First-principles data

Cd4Hg4Te7Se [P3m1], (10-10)-plane biaxial strain: +2.4%, cell clamped out of plane by SevenNet-l3i5 (machine-learned potential) -> strain energy E_s 9.722 meV per atom, average of the two in-plane principal stresses (tension taken as positive) 1.712 GPa
hcp Co [P6_3/mmc] by MACE-MPA-0 (machine-learned potential) (remark: without LO-TO splitting) -> ω_max(Γ) 246 cm⁻¹
OsCo [Pm-3m] by PET-OMat-S (machine-learned potential) (remark: without LO-TO splitting) -> ω_max(Γ) 197 cm⁻¹
ZnTe [Cmcm] by WC -> DOS within ~0.4 eV of E_F 0.288 states/eV per atom